Crystal	Symmetry	System	Functional	Remark	Result
Nb₇C₃N₄	P6̄m2	C-site B (B_{C}) (site 2 of 2), 11.1% B doping	HSE06	-	density of states within about 0.4 eV of the Fermi level 0.371 states/eV per atom
LaOs2B2	Fddd	P substituting for B, 1 in 12	HSE12s	-	density of states within about 0.4 eV of the Fermi level 0.253 states/eV per atom
Hf3S2SeTe3	Cm	Ta substituting for Hf (next to 2 S, 1 Se and 3 Te), 1 in 9	r²SCAN+D3(BJ)	-	density of states within about 0.4 eV of the Fermi level 0.256 states/eV per atom
ScFe₆Ga₆	C2/m	Ga-site Hg (Hg_{Ga}) (site 2 of 3), 1 out of 12	r²SCAN+rVV10	-	density of states within about 0.4 eV of the Fermi level 0.487 states/eV per atom; spin polarisation near the Fermi level -3.97 %; net spin moment of the cell 25.6 μB; largest spin moment on one atom 2.502 μB
AlGaSn2Te2	P2/m	-	rVV10	-	density of states within about 0.4 eV of the Fermi level 0.159 states/eV per atom; shear modulus (Hill average) 13.19 GPa; Young's modulus (Hill average) 34.13 GPa; highest zone-centre vibration of the computed cell 307.6 cm⁻¹; energy of mixing from GaSnTe and AlSnTe in the R-3m structure -3.912 meV/atom; Poisson's ratio (Hill average) 0.293
Cr3Si-type Nb₃Rh	-	-	r²SCAN+rVV10	-	density of states within about 0.4 eV of the Fermi level 0.813 states/eV per atom
Ni₂CuTeS₅	Cm	-	r²SCAN+rVV10	-	density of states within about 0.4 eV of the Fermi level 0.523 states/eV per atom
WInO₄	P2₁/c	O-site S (S_{O}) (2-fold site), 1 out of 16	HISS	-	density of states within about 0.4 eV of the Fermi level 0.214 states/eV per atom
HfWSi	Pnma	Si-site C (C_{Si}), 1 out of 8	r²SCAN	-	density of states within about 0.4 eV of the Fermi level 0.379 states/eV per atom
LaCu₆Si₂	P4/mmm	neutral Cu vacancy (V_{Cu}) (8-fold site), cell size N_atoms = 36	HSE06	-	density of states within about 0.4 eV of the Fermi level 0.296 states/eV per atom
Hf₂TiGe₂	P4/mbm	neutral N interstitial defect (Nᵢ), cell size N_atoms = 30	HSE06	-	density of states within about 0.4 eV of the Fermi level 0.449 states/eV per atom
2H-NbS₂	P6₃/mmc	S-site Ge (Ge_{S}), 6.25% Ge doping	MS2	-	density of states within about 0.4 eV of the Fermi level 0.482 states/eV per atom
NbPtCu₄	F4̄3m	-	MVS	doubtful: the average over energy may be far from the value at the Fermi level itself, and can even change the other way	density of states within about 0.4 eV of the Fermi level 0.486 states/eV per atom
BaPt2As2	I4/mmm	neutral Pt vacancy (4-fold site), 30-atom cell	vdW-DF3-opt2	-	density of states within about 0.4 eV of the Fermi level 0.366 states/eV per atom
Ba₂C₂Cl	C2/c	-	TM	doubtful: the average over energy may be far from the value at the Fermi level itself, and can even change the other way	density of states within about 0.4 eV of the Fermi level 0.361 states/eV per atom
ZrTiPd₂Si₄	Pm	Si-site Ge (Ge_{Si}) (site 4 of 4), 6.25% Ge doping	GGA-PBEsol	-	density of states within about 0.4 eV of the Fermi level 0.449 states/eV per atom
TaCoAl₅	P4/mmm	Co-site Ir (Ir_{Co}), 1 out of 4	r²SCAN	-	density of states within about 0.4 eV of the Fermi level 0.434 states/eV per atom
Sc₃NiZn₂	P2/m	-	GGA-PBEsol	-	density of states within about 0.4 eV of the Fermi level 0.748 states/eV per atom; shear modulus (Hill average) 43.37 GPa; Young's modulus (Hill average) 112.7 GPa; Poisson's ratio (Hill average) 0.299; longitudinal speed of sound in a polycrystal 5.350 km/s; transverse speed of sound in a polycrystal 2.865 km/s
BaMgPdZn	R3m	-	AM05	-	density of states within about 0.4 eV of the Fermi level 0.563 states/eV per atom
ZrNi₂Si₂	Fmmm	-	r²SCAN	-	density of states within about 0.4 eV of the Fermi level 0.578 states/eV per atom
Ni₆Cu₇Al	Amm2	Ni-site Au (Au_{Ni}) (site 6 of 6), 16.7% Au doping	BEEF-vdW	-	density of states within about 0.4 eV of the Fermi level 0.844 states/eV per atom; largest spin moment on one atom 0.000 μB
PtZn₃	C2/m	-	r²SCAN	-	density of states within about 0.4 eV of the Fermi level 0.273 states/eV per atom
WFeCo₂	P4/mmm	Fe-site Au (Au_{Fe}), 1 out of 8	LDA	-	density of states within about 0.4 eV of the Fermi level 0.975 states/eV per atom
Ti₃NbC₂N₂	R3m	-	r²SCAN+D3(BJ)-ATM+SOC	-	density of states within about 0.4 eV of the Fermi level 0.362 states/eV per atom